Computed values

## a-InGaZnO₄, H atom (of a hydroxyl; nearest O at 1.042 and 1.43 Å; its O has Ga at 1.84 Å (which has 4 O), In at 2.12 Å (5 O)) at interstitial H (charge +1; as a hydroxyl; nearest metals Ga at 2.3 Å, In at 2.7 Å, In at 2.8 Å, Ga at 2.8 Å and In at 3.0 Å)
HSE06 on r2SCAN geometries results
remark: such values missed their lab check, which had only other elements; a learned potential made the glass
quadrupole coupling C_Q of ²H: 0.116 MHz
field-gradient asymmetry η: 0.15